When RbAg2TlSe2 (space group C2/m) is calculated with DFT-PBEsol, the cell volume per atom is 26.9 Å³ per atom. When elemental nitrogen (N) (space group P63/mmc, #194) ((0001) in-plane biaxial strain of +1%) is calculated with DFT (LDA), the cell volume per atom is 17.8 Å³ per atom. When Al4Y2InN7 (space group R3m, #160) is calculated with PET-MAD-S 1.6 (machine-learned potential), the cell volume per atom is 13.2 Å³ per atom. When Zn5MgSe6 (space group P3m1, #156) is calculated with DFT-PBEsol, the cell volume per atom is 23.0 Å³ per atom.